* shirokshinite (K₀.₅Na₀.₅MgSi₂O₅F): r2SCAN ion-clamped dielectric constant 2.37, frequency of the lowest Γ-point optical mode 75 1/cm, maximum phonon frequency ω_max at Γ (with NAC) 1148 1/cm
* HfTaC₂ (R-3m, rhombohedral): r2SCAN crystal density 13.58 g/cc, formation energy with respect to competing phases -12 meV per atom, cohesion energy 8.32 eV per atom, density of states at the Fermi level 0.27 per eV per atom [experimental value: Ta0.5Hf0.5C (alloy, rock salt, Fm-3m): density 13.6 g/cm³ (X-ray diffraction)]
* FeIrO₄ (I4₁md, tetragonal): r²SCAN+U computed E_gap 0.00 eV
* V2AlB6 (P6/mmm), (10-11) surface: r2SCAN surface energy σ 2.42 J/m²
* Cu₂MnS₃ (Fdd2, orthorhombic): r2SCAN attenuation length at a wavelength of 30.4 nm from time-dependent DFT 46.1 nm, attenuation length at a wavelength of 58.4 nm from time-dependent DFT 12.8 nm, reflectivity at 30.4 nm (TDDFT) 0.27 %, reflectivity at 58.4 nm (TDDFT) 10.2 %
* AgMg2InSe4 (Cm): DD-r²SCANH with spin-orbit coupling computed E_gap 1.56 eV
* SrCaYRuO₆ (P2₁, monoclinic): r2SCAN incompressibility 150 GPa
* TlGaSe₃ (P2₁/c, monoclinic): AMSET without the carriers' screening of phonons (r²SCAN's bands fitted to HSE06's, with spin-orbit coupling) AMSET hole drift mobility at T = 900 K 1 cm2/V·s, AMSET-calculated p-type power factor maximized over carrier concentration at 900 K 1.1 μW/(cm K²), p-type Seebeck coefficient S (10¹⁹ cm⁻³, 900 K, AMSET) 490 μV K⁻¹, figure of merit zT at 900 K and optimal hole doping, using an assumed value of κl 0.10, second-best-axis μp at 900 K computed with AMSET 1 cm2/V·s, inverse hole lifetime due to polar phonons in the impurity-free crystal at 900 K 1124.5 per ps
* TbFe₂Al₁₀ (Cmcm, orthorhombic): r2SCAN incompressibility 103 GPa
* Cs4FeGa3S8 (P1), temperature: 300, mass of: Cs, mass: 23.0: Boltzmann equation in r²SCAN, with Cs's mass set to 23 mean phonon Γ/ω at room temperature (r2SCAN BTE, atomic mass of one species altered) 4.40 %, coherence fraction κC/(κP + κC) at room temperature from r2SCAN BTE calculations with one element's mass modified 14.00 %, relative weight of four-phonon processes in the scattering of heat-conducting phonons at room temperature after changing the mass of one atomic species (r2SCAN Boltzmann transport) 18.0 %, κ-weighted median phonon MFP at room temperature with mass substitution on one element (Boltzmann transport, r2SCAN meta-GGA) 6.9 nm
* tetragonal TlInSe₂: DD-RSH-CAM with spin-orbit coupling computed excess of the smallest direct bandgap over the fundamental bandgap at the DD-RSH-CAM level 0.00 eV
* Ag₂CrO₂ (P-3m1, trigonal), temperature: 300, mass of: Ag, mass: 300.0: Boltzmann equation in r²SCAN, with Ag's mass set to 300 mean phonon Γ/ω at room temperature (r2SCAN BTE, atomic mass of one species altered) 2.12 %, coherence fraction κC/(κP + κC) at room temperature from r2SCAN BTE calculations with one element's mass modified 0.36 %, relative weight of four-phonon processes in the scattering of heat-conducting phonons at room temperature after changing the mass of one atomic species (r2SCAN Boltzmann transport) 9.1 %, κ-weighted median phonon MFP at room temperature with mass substitution on one element (Boltzmann transport, r2SCAN meta-GGA) 35.5 nm
* MgVO3 (Cmcm), temperature: 300, mass of: O, mass: 64.0: Boltzmann equation in r²SCAN+U, with O's mass set to 64 (remark: without scattering by spins) b-axis κL at room temperature (r2SCAN+U, phonon BTE, one element's mass altered) 6.48 W/m·K, r²SCAN+U Boltzmann transport lattice thermal conductivity κ_lat along c at room temperature with one element assigned a different mass 10.03 W/m·K
* YInSe₃ (R3m, rhombohedral): a photodiode's simulation (drift-diffusion, with HSE06's gap and carriers and r²SCAN+rVV10's spectrum) (remark: for evenly absorbed light, since the calculation absorbs none) photodetector bandwidth 1.77 GHz, saturation current density J_sat 282.6 A/cm²
* CdAsP (I2₁2₁2₁, orthorhombic), temperature: 300, mass of: Cd, mass: 48.0: Boltzmann equation in the hybrid HSE06, with Cd's mass set to 48 orientationally averaged κph at room temperature from the BTE with HSE06 force constants and an artificial mass for one element 6.52 W/m·K, lattice thermal conductivity along the most conductive direction at room temperature from the Boltzmann transport equation (HSE06, atomic mass of one element changed) 9.41 W/m·K, lowest directional κL at room temperature from the HSE06 phonon Boltzmann transport equation with one element's mass modified 4.70 W/m·K, κph along the most conductive direction divided by κph along the least conductive at room temperature (Peierls–Boltzmann equation, HSE06, one element's mass artificially changed) 2.00, average κL without isotope scattering at room temperature (HSE06 BTE, one element's mass modified) 6.56 W/m·K, mean relative phonon linewidth at room temperature (BTE, HSE06, one element's mass changed) 1.56 %
* YNiIn (11-21) (P-62m, hexagonal), NSP calculation: r2SCAN surface energy σ 1.20 J/m²